Sc4Ru2GaSn in R-3m, Cd substitutional on Ga, 1 out of 4 by r2SCAN meta-GGA => substitution energy 0.88 eV
Ti8C3N2 (110) surface in C2/m, 15.4 Å thick film by GGA-PBEsol => E_vac − E_F 3.32 eV
Pd20AgAu3 in I4/mmm by EAM (force field) => incompressibility 185 GPa
Nb3CN2 in Immm, neutral C antisite on the N site, 30 atoms/cell by r2SCAN meta-GGA => mean outward NN displacement Δr around the defect -0.077 Å, maximum atomic displacement in the host lattice 0.106 Å
SnGeTe3, Al substitutional on Ge in a sheet, 1 out of 6 by r2SCAN meta-GGA => E_vac − E_F 4.99 eV
KAuSe (010) surface in Cmcm, 8.1 Å thick film by WC => calculated E_gap 2.20 eV
MoAl5 in R-3c by OFR2 => D(E) averaged from about 0.4 eV below to about 0.4 eV above E_F 0.269 states/eV per atom
RuPtAl4 in R-3m, neutral Ru antisite on the Al site (4-fold site), 24-site supercell, all Δμ = 0 relative to the elemental phases by r2SCAN meta-GGA => formation enthalpy 2.11 eV
ordered AlP0.5Sb0.5 in I-42d, Ge substitutional on Sb, 1 out of 10 by r2SCAN meta-GGA => substitution energy 1.35 eV
RuRhAl12 in Amm2, neutral Rh vacancy, 56-site supercell, all Δμ = 0 relative to the elemental phases by HSE06 hybrid DFT (remark: doubtful: it includes the strain energy of another functional's geometry) => formation enthalpy 4.26 eV
4Hb-TaSe2 in P63/mmc, Sn substituting for Se (site 2 of 2), 1 in 24 by SevenNet-0 (machine-learned potential) (remark: doubtful: it includes the strain energy of another functional's geometry) => substitution energy 1.85 eV
BaAg2Al (11-20) surface in R-3m, 11.4 Å thick film by optB88-vdW => calculated E_gap 0.00 eV
Bi3SbTe6 (010) surface in P21/m, 4.3 Å thick film by GGA-PBEsol => VBM depth below vacuum 5.01 eV
In3Ga2Al2As7 in P1, neutral native Ga interstitial, 28-site supercell, all Δμ = 0 relative to the elemental phases by SevenNet-l3i5 (machine-learned potential) => formation enthalpy 1.83 eV
TaRu2In in P4/mmm, Cd substitutional on In, 1 out of 8 by GGA-PBEsol => substitution energy 0.18 eV
ZrNi5Pt3 in Imm2 by SevenNet-0 (machine-learned potential) => incompressibility 213 GPa
Na2TiNi2S4 in C2/m, (010) surface, 5.2 Å film by r2SCAN meta-GGA => net spin moment 0.30 μB per atom
Ca2TeCl2 (11-20) surface in P-3m1, 9.0 Å thick film by r2SCAN meta-GGA => surface formation energy 0.47 J/m²
Mg5In2Sn2 (001) surface in C2/m, 18.5 Å thick film by SOGGA (remark: doubtful: it includes the strain energy of another functional's geometry) => surface formation energy 0.70 J/m²
Ti6Ir7Al16 in Fm-3m, Zn substitutional on Al (13-fold site), 1 out of 16 by r2SCAN meta-GGA => a-axis length 12.08 Å, average bond length at the dopant site (13 nearest neighbors) 2.847 Å, relative change in volume per atom -0.040 %
LiNbO3-type LiReO3 (11-20) surface, 10.1 Å thick film by GGA-PBEsol => surface formation energy 1.30 J/m²
CaAg2Ge2 (100) surface in I4/mmm, 6.4 Å thick film by r2SCAN meta-GGA => average nearest-neighbour interatomic distance 2.637 Å, geometric slab thickness excluding atomic radii 4.755 Å, smallest interatomic separation 2.386 Å
Zr4S3OH4Br4 in R3m by revTPSS (remark: doubtful: it includes the strain energy of another functional's geometry) => formation energy referenced to the R3m phases of ZrSHBr and ZrOHBr 1.504 meV/atom
LiAg2SbSe4 in I-4, Au substitutional on Ag (site 2 of 2), 1 out of 8 by r2SCAN meta-GGA => a-axis length 6.024 Å, lattice parameter c 11.73 Å, average bond length at the dopant site (4 nearest neighbors) 2.628 Å, relative change in volume per atom -0.240 %